Ni₄AlGe₃ (R3, rhombohedral)
functional: r2SCAN
B0: 161 GPa

KSc₂F₇ (Cmmm, orthorhombic)
functional: HSE06
calculated bandgap: 8.35 eV

Hf₂CuSi₄ (Cmcm, orthorhombic)
functional: r2SCAN
formation energy per atom: -0.52 eV/atom

La3ZnCrS7 (P63)
functional: r2SCAN
maximum atomic magnetic moment μ_max: 2.69 μB
μ0M: 0.00 T
energy of the lowest non-ferromagnetic order relative to the ferromagnetic state: -45 meV per magnetic atom

chalcopyrite MgSnAs₂
functional: HSE06, on the structure from r2SCANh, of the electrons alone, at long wavelengths
n_HSE06: 3.037
HSE06 birefringence: 0.110

ZrNbN₂ (P4/mmm, tetragonal)
functional: r2SCAN, for the best-conducting or the mean polarisation
remark: above a zero of ε1 at 3.59 eV that is too damped to count
lowest plasmon energy for the electric field along the most conductive direction or averaged over directions: 15.63 eV

La2Cu2Sn (P4/mbm)
functional: r2SCAN
formation energy per atom: -0.45 eV/atom

Bi₃SbO₇ (P1̄, triclinic)
functional: r2SCAN
volumetric mass density: 8.65 g cm⁻³
energy relative to competing phases: -13 meV per atom
E_coh: 4.09 eV/atom

HgGa₄Sb₄Te (R3m, rhombohedral)
functional: r2SCAN+rVV10
shear modulus G: 29 GPa
Young's modulus of elasticity: 74 GPa

V2P (Pnma)
functional: time-dependent r2SCAN
TDDFT principal electron energy-loss peak position: 22.8 eV

Zr₂Ag (I4/mmm, tetragonal), spin-orbit: if heavy
functional: linear response in r2SCAN
electron-phonon coupling constant λ: 0.35

Ta₃Pt₄(110) surface (I4/mmm, tetragonal)
functional: r2SCAN
E_vac − EF: 4.84 eV

Cu3Ga3SnSe8 (P-4)
functional: r2SCAN
formation energy per atom: -0.54 eV/atom

BaMg₅Al₂(130) surface (Immm, orthorhombic)
functional: r2SCAN
surface energy per unit area: 0.79 J/m2

Ca7SiN6 (Pbcn), (112) surface
functional: r2SCAN
surface energy per unit area: 1.12 J/m2

Hf₄BN₃ (P4/mmm, tetragonal)
functional: r2SCAN
calculated bandgap: 0.00 eV